Computed values

r2SCAN run on stishovite (silicon(IV) oxide) [P4_2/mnm], (110) surface plane, t_film = 8.9 Å finished: IP = 8.08 eV [experimental value: SiO2 (amorphous): ionisation energy 9.4 eV]
HSE06 run on indium monophosphide, (110) thin film, ~8 Å thick, outermost P replaced by Sb finished: CBM depth below vacuum = 3.41 eV
PBEsol run on CdHgSTe (11-20) surface [R3m], t_film = 6.6 Å finished: IP = 5.38 eV
PBEsol run on Ti2NbN3 (001) surface [I4/mmm], t_film = 19.2 Å finished: work function Φ = 3.26 eV
MACE-MPA-0+D3(BJ) (machine-learned potential) run on Al4AsP3 [P-43m] finished: volume = 20.7 Å³/atom
PBEsol run on Au2CuSn3 [P-3m1] finished: volume = 21.0 Å³/atom
PBEsol run on Ruddlesden–Popper Ba3Zr2O7, neutral point defect V_Ba (9-fold site), calculated in a cell of 24 atoms finished: total magnetization of the cell = 2.001 μB, maximum spin magnetic moment on a single atom = 0.265 μB
PBEsol run on GaAl5N6, (10-10) thin film, approximately 9 Å in thickness, {11-20}-oriented in the parent hexagonal frame, scandium in place of the outermost aluminum finished: IP = 3.86 eV